First-principles data

compound & symmetry & case & theory & remark & result \\
\hline
GaNb on amorphous HfSiO4 & - & - & DFT-r2SCAN & a learned potential made the glass; this method failed a lab check: effective work function on HfO₂ & Φ$_m$,eff 4.39 eV \\
BiNbO$_4$(010) grown on BiGaO$_3$(010), fit 2 & - & - & r2SCAN+rVV10 & - & W$_{sep}$ 1.71 J m-2; shortest film–substrate distance 2.14 Å; interface dipole barrier -0.230 eV \\
Pnma BaH2(100) on Fd-3m Ge(100) & - & - & r2SCAN+rVV10 with HSE06 band edges & - & valence band offset of the film with respect to the substrate -2.82 eV; conduction band offset of the film with respect to the substrate 0.393 eV \\
tetragonal ZrO$_2$(001) grown on Ge(100) & - & - & r2SCAN+rVV10 & - & W$_{sep}$ 0.809 J m-2; shortest film–substrate distance 1.93 Å; interface dipole barrier -0.104 eV \\
monolayer PtSeTe stacked on monolayer PtSTe & - & - & HSE06 with r2SCAN's spin-orbit shift & - & calculated band gap E$_g$ of the bottom layer 1.23 eV; calculated band gap E$_g$ of the top layer 1.13 eV \\
cubic GeTe(100) grown on SnO$_2$(100) & - & - & r2SCAN+rVV10 & - & W$_{sep}$ 0.468 J m-2; shortest film–substrate distance 1.86 Å; interface dipole barrier -1.12 eV \\
TiSe$_2$(0001) grown on Ru(0001) & - & - & r2SCAN+rVV10 & - & W$_{sep}$ 1.78 J m-2; shortest film–substrate distance 2.44 Å; contact potential difference 0.408 eV \\
HfSc deposited on a-ZrO$_2$ & - & - & r2SCAN with HSE06 band edges & a learned potential made the glass; doubtful & hole injection barrier 4.30 eV \\
ferroelectric orthorhombic HfO$_2$(100) with a Ta$_2$O$_5$(111) overlayer, fit 2 & - & - & r2SCAN+rVV10 with HSE06 band edges & - & valence band offset of the film with respect to the substrate 0.495 eV; conduction band offset of the film with respect to the substrate -0.859 eV \\
orthorhombic zinc tin nitride & Pna2$_1$ & - & DFT-HSE06 & - & calculated E$_{gap}$ 1.34 eV \\
Cmcm SrSn(010) on P-6m2 MoP(10-11) & - & - & r2SCAN+rVV10 & - & W$_{sep}$ 1.56 J m-2; shortest film–substrate distance 2.84 Å; contact potential difference -2.28 eV \\
BP(110) with an AgGaTe$_2$(101) overlayer & - & - & r2SCAN+rVV10 with HSE06 band edges & - & valence band offset of the film with respect to the substrate 0.660 eV; conduction band offset of the film with respect to the substrate -0.232 eV \\
CdGeN$_2$ (cadmium germanium nitride) & Pna2$_1$ & - & DFT-r2SCAN & - & electron effective mass in the lightest direction 0.16 m_0; effective electron mass m$_n$* in the direction of largest mass 0.17 m_0; energy of the next band above the CBM at the same k-point, relative to the CBM 3.03 eV; closest approach in energy of the next band to the lowest conduction band in the vicinity of the CBM 2.95 eV; energy separation between the CBM and the opposite-spin conduction band edge 0.00 eV; effective hole mass m$_h$* along the direction of smallest mass 0.82 m_0 \\
Pm-3m LaAlO3(100) on P4/nmm SnO(001) & - & - & r2SCAN+rVV10 & - & W$_{sep}$ 0.687 J m-2; shortest film–substrate distance 2.11 Å; interface dipole barrier -1.40 eV \\
Sc$_5$In$_2$Si & I4/mcm & partner: Al(001), face: (0 0 1) & a learned potential, on a structure that it relaxed and DFT didn't & - & W$_{ad}$ on Al(001) (MLIP energies and geometry, not DFT-relaxed) 2.33 J m-2; wetting ratio with Al(001) from a machine-learned potential (structure relaxed with that potential, not with DFT) 0.994 \\
CoS$_2$(100) grown on Na$_3$AgO$_2$(001) & - & - & r2SCAN+rVV10 & this method failed a lab check: work of separation & W$_{sep}$ 0.453 J m-2 \\